Computed values

Mo at the Σ11 (113)[1-10] symmetric tilt grain boundary in fcc Cu, substituting for Cu, 3.14 solute atoms per nm² by PBEsol + Landauer transport (remark: the same calculation in r2SCAN missed its lab check on pure metals' clean boundaries; what a magnetic solute adds depends strongly on the functional; the functionals differ on the solute's moment; may not be converged; its magnetic state is unsure) => spin-up specific resistance 1.92 fΩ m², spin-down channel area-specific resistance 1.92 fΩ m²
Co at the (11-22)[1-100] symmetric tilt boundary in hexagonal close-packed Ru, substitutional (Ru replaced), solute loading 1.06 atoms per nm² by LDA + Landauer transport (remark: the same calculation in r2SCAN missed its lab check on pure metals' clean boundaries; what a magnetic solute adds depends strongly on the functional; the functionals differ on the solute's moment; may not be converged; its magnetic state is unsure) => spin-up specific resistance 0.812 fΩ m², spin-down channel area-specific resistance 0.812 fΩ m²
the Σ9 (552)/(-1-12)[1-10] asymmetric tilt grain boundary in CsCl-type RuAl by LDA + Landauer transport (remark: the same calculation in r2SCAN missed its lab check on pure metals' clean boundaries; its magnetic state is unsure) => spin-up specific resistance 2.52 fΩ m², spin-down channel area-specific resistance 2.52 fΩ m²